crystal	symmetry	case	theory	remark	result
(-111) facet of monoclinic HfO2 hydroxylated to 2.3 terminal and 2.3 bridging OH sites per nm²	-	band of the Hf-O stretch of OH bonded to two Hf (mixed with the skeletal bend at Hf bonded to three Cl and three O; one mode per cell) at the reacting site before the step O-H* + O-HfCl3* → (O)2HfCl2* + HCl (earlier: HfCl4 binds at O-H and loses Cl as HCl), supercell cross-section 1.3 nm²	DFT-PBEsol	-	average length of the bonds undergoing the stretching vibration 2.143 Å
Mo(110), with half a layer of O in threefold hollows (2×1)	-	As atom (bonded to 3 H, and to Mo of the surface) of intact adsorbed AsH3, coverage 0.89 per nm²	RPBE ΔSCF on r²SCAN+rVV10 geometries	not checked against measurements; at best metastable, as a reacted form is lower	As 3d5/2 BE shift from As with 3 bonded H neighbors in AsH3 vapor (WF of the adsorbate-free surface added) -1.40 eV
CdI2-type rhodium ditelluride	-	r²SCAN geometry	r²SCAN+SOC	without dispersion, so weakly bound layers or chains may lie too far apart	⟨vF⟩ 6.73 ×10⁵ m/s
the gas-phase abstraction Rh(acac)3 + H → Rh(CH3C(O)CHC(CH2)O)(acac)2 + H2	-	acac: acetylacetonate	ωB97X-D3(BJ)	-	length of the reacting C–H bond in the first reactant 1.10 Å; Mayer bond index for the C-H bond that reacts in the first reactant 0.96; q(Rh) (Hirshfeld, reactant 1) 0.56 e; Hirshfeld charge of the reaction-site C atom in the first reactant -0.11 e
gaseous CrO2Cl(NH2)	-	name: amidochlorodioxochromium	ωB97M-V//ωB97X-D3(BJ)	-	N 2p component of the MO emptied upon vertical ionization 52 %; Cl 3p component of the MO emptied upon vertical ionization 34 %; O 2p component of the MO emptied upon vertical ionization 10 %; RMS radius of the orbital vacated by vertical ionization 1.9 Å
clean Cu(111)	-	inhibitor layer of hexafluoroacetylacetone (enol) (bound by Hhfac → C5HO2F6* + ½ H2), inhibitor coverage 0.7 nm⁻² (molecules), 1.48 nm² cell	r²SCAN+rVV10	-	electronic work function (eWF) 4.74 eV
tetragonal moly disilicide (MoSi2)	I4/mmm	F atom occupying a Si lattice site (F_Si)	r²SCAN + defect scattering theory	not checked against measurements; only the initial slope, as a whole at.% may add far less; may not be converged with the cell's size	isotropic average of the dilute-limit defect resistivity per at.% 265 μΩ cm per at.%; dilute-limit defect resistivity per at.% for current along a 207 μΩ cm per at.%; Δρ0,c per at.% in the dilute limit 380 μΩ cm per at.%
reaction Al(acac)(CH3)2* → Al(CH3)2* + acac* on Al-terminated θ-CuAl2(001)	-	acac: acetylacetonate	r²SCAN+rVV10//rev-vdW-DF2	this method puts whole depositions too far uphill; the surface itself rearranges	reaction energy E_rxn, non-interacting separate adsorbates 0.44 eV
beta-carborundum	-	W diffusing interstitially, path: the lowest for long-range travel, charge +1	DFT-HSE06	not checked against measurements	lowest principal value of the migration dipole tensor, P_saddle − ⟨P_ground⟩ with the ground state averaged over its orientations (positive when it dilates the lattice) -7.5 eV; intermediate principal value of the saddle-point elastic dipole tensor relative to the orientation-averaged ground state (positive = expansive) -5.5 eV; largest principal value of the saddle-point elastic dipole tensor relative to the orientationally averaged ground-state dipole tensor (positive for lattice expansion) 0.8 eV
sinoite (disilicon dinitride oxide)	-	vacancy-C pair (V_O–C_N), q = 0, S = 1/2, approximately C1 symmetry	r²SCAN on HSE06 geometries	-	total spin population on the C atoms 0.77 electrons; total spin population on the N atoms 0.12 electrons; total spin population on the O atoms 0.04 electrons; total spin population on the Si atoms 0.07 electrons
solid Ca(hmds)2(tmeda)	-	molecular crystal, SG C2/c, 2 f.u./primitive cell, hypothetical packing modeled on the Sr analog	r²SCAN-D4//rev-vdW-DF2	the same calculation in rev-vdW-DF2 missed its lab check on differences between like compounds	electronic sublimation energy (no vibrational corrections) 143.6 kJ mol⁻¹; enthalpy of sublimation at 298 K, estimated as the static sublimation energy minus 2RT 138.7 kJ mol⁻¹; D4 vdW part of the vibrationless sublimation energy 93.9 kJ mol⁻¹
gaseous ReH⁺	-	sextet, cation of: rhenium monohydride	ωB97X-D3(BJ)	-	Re-H internuclear distance 1.645 Å